First-principles data

At the r²SCAN+rVV10 level, the (130) face of Cu2GaP3S3Si2Zn (P2) (remark: may be polar) shows a surface energy of 1.00 J/m2.
At the Boltzmann equation in the hybrid HSE06 level, O6Pt2V (C2/m) (temperature: 300) (remark: without scattering by spins, k-mesh untested) shows a mean lattice thermal conductivity at 300 K by the Boltzmann equation in HSE06 of 52.91 W/(m K), a lattice thermal conductivity in HSE06 at 300 K in the worst direction of 22.31 W/(m K) and a ratio of the lattice thermal conductivity in HSE06 at 300 K in the best direction to that in the worst of 4.4.